DFT results

amorphous InGaZnO4 generated with a cooling rate of 270 K/ps, Zn atom (bonded to 4 O; 3.80 Å from the defect) at interstitial H (charge -1; as H on metal; nearest metals In at 1.8 Å, Zn at 2.1 Å, In at 2.8 Å, Ga at 3.1 Å and Zn at 3.3 Å) by HSE06 on r2SCAN geometries (remark: such values missed their lab check; a learned potential made the glass; usually not the lowest form at this charge; includes a lasting rearrangement of the glass) => electric quadrupole interaction constant C_Q(⁶⁷Zn) -28.3 MHz